We ran PBEsol on polar orthorhombic (Pca21) Hf0.5Zr0.5O2 with Al on 6.25% of the cation sites and compensating vacancies on 1.56% of the O sites ((001) film at -2% biaxial strain, one quasi-random Hf15Zr15Al2O63 cell, single domain, axis 1 the long one and 3 along the polarization as counted from fluorite) (remark: not checked against measurements) and found that its piezoelectric constant e33 is -0.46 C/m2, its piezoelectric constant e31 is -0.49 C/m2, its piezoelectric constant e32 is -1.42 C/m2, its piezoelectric constant e15 is 0.01 C/m2 and its piezoelectric constant e24 is 1.04 C/m2.